According to TPSS, tetragonal intermetallic Pt2AuCu (#123) (with the lattice vectors of Ni2AuCu) has a density of electronic states g(E) within roughly 0.2 eV on either side of the Fermi level of 0.716 states/eV per atom and a mean carrier speed at the Fermi energy of 5.097 10⁵ m/s.
According to HISS, tetragonal K2SbO3F (#107) has a computed energy band gap of 3.8 eV.
At the r2SCAN level, tetragonal Mn3Co4Ge (manganese cobalt germanide) (#139) shows a computed energy band gap of 0.0 eV.
According to PET-OMat-S (machine-learned potential), monoclinic intermetallic TiCuGa2 (#12) has a highest Γ-point phonon frequency of the simulation cell of 288.1 cm-1.